Simulation summary

| Crystal | Symmetry | Method | Energy of mixing from Ag2CdGeTe4 and Au2CdGeTe4 in the I-4 structure [meV/atom] |
|---|---|---|---|
| tetragonal AgAuCdGeTe4 | No. 82 | GAM | -1.687 |